Simulation summary

Formula & Symmetry & Case & Theory & Calculated energy gap [eV] \\
\hline
tetragonal Rb$_2$SrCaAs$_2$ & P$\bar{4}$m2, No. 115 & - & HSE06 & 1.7 \\
tetragonal ReGaSi & P4/nmm, No. 129 & - & revPBE0 & 1.5 \\
monoclinic Hf$_3$Zr$_3$Pt$_4$Ni$_2$ & Pm, No. 6 & (1,1) superlattice & HSE06 & 0.0 \\
cubic TiRhCu$_4$ & F$\bar{4}$3m, No. 216 & - & HSE06 & 0.0 \\